HSE12s predicts that neutral V<sub>Ti</sub> in Ta<sub>2</sub>TiC<sub>2</sub>Si [I4mm] (simulation box of 30 atoms) has an average DOS within approximately ±0.4 eV of the Fermi level of 0.338 states/eV per atom.
HSE06 hybrid DFT gives neutral P<sub>Cu</sub> in Zr<sub>4</sub>CuP [P4/mcc] (simulation box of 24 atoms) an average DOS within approximately ±0.4 eV of the Fermi level of 0.640 states/eV per atom.
PBEsol+DMFT predicts that a neutral Pb-on-K antisite in K2CuPbN6O12 [Fmmm] (44-atom cell) has a maximum long-time d-shell magnetic moment in the paramagnetic phase of 0.779 μB and a max. instantaneous d moment of 0.921 μB.
r2SCAN meta-GGA predicts that Zr<sub>3</sub>TiW<sub>2</sub>Si<sub>4</sub> [Amm2] has a bulk modulus B<sub>0</sub> of 182 GPa.